DFT results

Task: estimate the HSE result for Ru2Ni3Al3Si2 (ruthenium nickel aluminum silicide) (Amm2) (+1% biaxial strain in the (001) plane).
Answer: D(E) averaged from about 0.2 eV below to about 0.2 eV above E_F 0.188 states/eV per atom, strain-induced change in total energy 3.014 meV atom⁻¹ and ⟨σ_∥⟩ (tension positive) 3.970 GPa